Calculated properties

polar orthorhombic HfO₂ in Pca2₁, lanthanum at the hafnium position complexed with tantalum at the hafnium position, charge +1, spin 1/2, about C1 symmetry, nucleus: O with 1 O at 2.07 Å, 2 Hf at 2.08 to 2.09 Å and 1 La at 2.31 Å, with the most spin
functional: r2SCAN on HSE06 geometries
remark: a lower, rearranged state exists; the electron may be partly the host's own
quadrupole coupling eQVzz/h of ¹⁷O: -7.92 MHz
net spin on the atom (in its Voronoi cell): 0.482 electrons

α-cristobalite SiO2(101) with 4.9 single silanols per nm², band of the Si-O stretch of OH bonded to Si (2 modes per cell) at the reacting site before the step Hf-O-H* + SiH(NMe2)3 → Hf-O-SiH(NMe2)2* + HNMe2 (earlier: HfCl4 binds at O-H and loses Cl as HCl, then H2O replaces the grafted group's Cl with OH, releasing HCl (three times)), 1.6 nm² cell
functional: GGA-PBEsol
remark: such values missed their lab check in r2SCAN+rVV10
harmonic wavenumber (intensity-weighted mean): 942 cm-1